Calculations on Al_i diffusion in rutile titanium(IV) oxide (q=+3) with DFT-HSE06 (remark: this method missed its lab check) yield an activation energy for migration along [0 0 1] of 0.32 eV. Calculations on the (1-10) surface of Eu8In3 (P-1) (ending in Eu over Eu3In2) with DFT-r2SCAN yield a surface energy σ of 0.6 J m-2.